Simulation summary

Formula; System; Method; Remark; Quadrupole coupling C_Q of ¹⁷O [MHz]
a-InGaZnO4 obtained at a quenching rate of 3 K ps⁻¹; "O atom (bonded to 3 In and 1 Zn; 3.62 Å from the defect) at interstitial H (charge -1; as a hydroxyl; nearest metals Ga at 2.5 Å, Zn at 2.5 Å, In at 2.6 Å, In at 2.6 Å and Zn at 3.3 Å)"; LAK on r²SCAN geometries; "such values missed their lab check; a learned potential made the glass; it may ionize in a larger cell; metals trap two of the electrons, and in HSE06 such forms are almost never as stable as charge +1"; -2.25